tetragonal Ba<sub>2</sub>SrMg<sub>3</sub> in P4/mmm, #123 by r2SCAN → real part of the dielectric constant at a wavelength of 633 nm -2.8, ε″(633 nm) 12